Computed values

Crystal  Symmetry  Theory  Remark  Bulk elastic modulus [GPa]
tetragonal Zn₂CdHgSe₄  I-42m  PBEsol  -  58
Ca4MnFeN4  Cm  MACE-MPA-0 (machine-learned potential)  not the ground state  73
Hf3CN2  P-62m  PBEsol  -  239
trigonal Pb₂Ge₇Si₃  P3m1  PBEsol  -  60
monoclinic Lu₃BiSb₂O₆  C2/m  PBEsol  -  121
monoclinic Fr₂K₄I₄BrCl  Cm  PET-MAD-S 1.6 (machine-learned potential)  -  11
monoclinic Hg₂CdSTe₂  Cm  PBEsol  -  46
monoclinic Cu₂CrInO₄  C2/m  r2SCAN  not the ground state  155